Calculated properties

PBEsol gives the (010) monoclinic GaInAs2 surface [#8] (8.3 Å film) a surface formation energy of 0.6 J/m².
WC predicts that the (0001) hexagonal Ge surface [#194] (7.4 Å film) (remark: doubtful: it includes the strain energy of another functional's geometry) has a surface formation energy of 0.5 J/m². In experiments on Ge (Fd-3m), the surface energy is 1.06 J/m² ({111} implied).
MACE-MPA-0 (machine-learned potential) predicts that the (100) tetragonal MoWN surface [#119] (4.2 Å film) has a surface formation energy of 1.9 J/m².
r²SCAN gives the (11-20) hexagonal PtSrAs surface [#194] (6.5 Å film) (remark: doubtful: it includes the strain energy of another functional's geometry) a surface formation energy of 1.0 J/m².
PET-OMat-S (machine-learned potential) gives the (100) surface of Pd2InSb [Pmma] (5.3 Å film) a surface formation energy of 0.4 J/m².
PBEsol gives the (100) tetragonal BiIn surface [#129] (4.9 Å film) a surface formation energy of 0.4 J/m².
PBE predicts that the (010) surface of TiVSi4 [Amm2] (7.0 Å film) has a surface formation energy of 1.8 J/m².
WC predicts that the (010) surface of Sr3As4 [Fdd2] (4.4 Å film) (remark: doubtful: it includes the strain energy of another functional's geometry) has a surface formation energy of 0.5 J/m².